Calculated properties

- bare Ge(100) p(2×2) surface with tilted dimers, C atom (in C2H5; bonded to 2 H and C, and to Ge of the surface; one of 2 alike) of the adsorbed product of the step ZnEt* → Zn* + Et* (earlier: ZnEt2 dissociates at its bond to Et), adsorbed at an areal density of 0.78/nm²: r²SCAN ΔSCF on r²SCAN+rVV10 geometries (remark: its lab check passed, but had no case like this; the product may have lower forms) core-level C 1s binding energy (from the vacuum level of the adsorbate-free surface, calibrated to one measured line) 288.71 eV